Calculated properties

We ran r²SCAN on orthorhombic K2ZnGeO4 [Pca21] and found that its me* (DOS) is 0.40 m_0, its effective density of states in the conduction band at 300 K is 6.5e+18 cm⁻³, its energy difference between the first and second conduction bands is 0.62 eV, its hole effective mass mp* is 35 m_0, its mh* (DOS) is 15 m_0 and its effective valence band density of states (300 K) is 1.4e+21 cm⁻³.
When triclinic C16H10Br2F4N2 [P-1] is calculated with r²SCAN+rVV10, the me* (DOS) is 6.6 m_0, the effective density of states in the conduction band at 300 K is 4.2e+20 cm⁻³, the energy difference between the first and second conduction bands is 0.01 eV, the hole effective mass mp* is 2.4 m_0, the mh* (DOS) is 4.3 m_0 and the effective valence band density of states (300 K) is 2.3e+20 cm⁻³.
When triclinic Rb3In(IO3)6 [P-1] is calculated with r²SCAN, the me* (DOS) is 1.4 m_0, the effective density of states in the conduction band at 300 K is 4.3e+19 cm⁻³, the energy difference between the first and second conduction bands is 0.28 eV, the hole effective mass mp* is 1.5 m_0, the mh* (DOS) is 2.4 m_0 and the effective valence band density of states (300 K) is 9.2e+19 cm⁻³.
We ran r²SCAN+U on monoclinic MnSe3O9 [Cc] and found that its me* (DOS) is 8.3 m_0, its effective density of states in the conduction band at 300 K is 6e+20 cm⁻³, its ΔE to next CB (same spin) is 0.01 eV, its hole effective mass mp* is 39 m_0, its mh* (DOS) is 11 m_0 and its effective valence band density of states (300 K) is 9.4e+20 cm⁻³.